With HSE06+D3(BJ), we obtain for Mo2 S2 Se4 Ta1 (space group No. 156) an electronic density of states near the Fermi level (within about 0.2 eV) of 0.206 states/eV per atom.

With rev-vdW-DF2, we obtain for calcium astatide (space group No. 164) (biaxially strained by +1% in the (0001) plane) a calculated bandgap energy of 2.81 eV.